DFT results

Compound  Space group  System  Functional  Remark  Result
indium fluoride InF₃  R3̄c, #167  conduction-band electrons  r2SCAN + SOC  -  largest ratio of power factor to scattering time at 300 K 3.0 ×10¹⁰ W/(m K² s); largest ratio of power factor to scattering time at 600 K 8.3 ×10¹⁰ W/(m K² s); largest ratio of power factor to scattering time at 900 K 15 ×10¹⁰ W/(m K² s)
Cu4HfTe4  I-42m  at 300 K  r2SCAN+rVV10  -  median phonon mean free path for heat conduction 79 nm; median group velocity of heat-carrying phonons 1.8 km s⁻¹; median lifetime of heat-carrying phonons 37 ps
ε-VO(PO₄)  Cc, #9  -  r2SCAN  -  stiffness coefficient c46 -8.1 GPa
B₁₃N₂  C2/m, #12  -  r2SCAN  -  percentage lattice strain Δa/a at 1% volume dilatation 0.34; per cent change in b-axis length for a unit-cell volume change of 1 per cent 0.33; per cent change in c-axis length for a unit-cell volume change of 1 per cent 0.32
SrCa3Se4  Cmmm  -  r2SCAN+rVV10  -  r.m.s. amplitude of vibration of strontium parallel to the a axis at 298 K 0.091 Å; root-mean-square displacement of strontium atoms along b at 298 K 0.091 Å; √⟨u_c²⟩ of Sr at 298 K 0.088 Å; r.m.s. amplitude of vibration of calcium parallel to the a axis at 298 K 0.096 Å; root-mean-square displacement of calcium atoms along b at 298 K 0.097 Å; √⟨u_c²⟩ of Ca at 298 K 0.096 Å
barium hafnium sulfide Ba₆Hf₅S₁₆  I4/mmm, #139  -  HSE06 + SOC  -  intrinsic electron or hole concentration at 900 K 3e+16 cm⁻³
C₂H₂BrN₃Zn  P2₁/c, #14  mobile holes (h⁺)  r2SCAN + SOC  The holes are so heavy that they may hop rather than move in bands, which the calculation assumes  thermoelectric power at 300 K and a carrier density of 1e+18 cm⁻³ 753 μV/K; thermoelectric power at 300 K and a carrier density of 1e+19 cm⁻³ 554 μV/K; thermoelectric power at 300 K and a carrier density of 1e+20 cm⁻³ 356 μV/K; thermoelectric power at 300 K and a carrier density of 1e+21 cm⁻³ 156 μV/K
indium aluminum telluride InAl₃Te₄  P6₃mc, #186  -  HSE06  -  optical dielectric constant 7.26; refr. index 2.69; birefringence magnitude 0.322; reflectivity below the band gap 0.210; high-frequency polarizability α_∞ 41.7 Å³ per formula unit
calcium iron oxide Ca₅FeO₆  C2/m, #12  temperature: 300 K  r2SCAN+U  -  third-order force as a percentage of the second-order force for classical thermal displacements 15; percent of heat-carrying phonon scattering due to four-phonon processes 14
pentahydrite (MgSO₄·5H₂O)  -  mobile holes (h⁺)  r2SCAN + SOC  The holes are so heavy that they may hop rather than move in bands, which the calculation assumes  thermoelectric power at 900 K and a carrier density of 1e+18 cm⁻³ 882 μV/K; thermoelectric power at 900 K and a carrier density of 1e+19 cm⁻³ 683 μV/K; thermoelectric power at 900 K and a carrier density of 1e+20 cm⁻³ 485 μV/K; thermoelectric power at 900 K and a carrier density of 1e+21 cm⁻³ 288 μV/K
strontium calcium oxide SrCaO₂  P4/mmm, #123  temperature: 300 K  r2SCAN  -  third-order force as a percentage of the second-order force for classical thermal displacements 14; percent of heat-carrying phonon scattering due to four-phonon processes 15; off-diagonal contribution to lattice thermal conductivity in percent 4
La2W2O9  P-1  electrons  r2SCAN + SOC  The electrons are so heavy that they may hop rather than move in bands, which the calculation assumes  largest ratio of power factor to scattering time at 300 K 5.2 ×10¹⁰ W/(m K² s); largest ratio of power factor to scattering time at 600 K 4.5 ×10¹⁰ W/(m K² s); largest ratio of power factor to scattering time at 900 K 3.8 ×10¹⁰ W/(m K² s)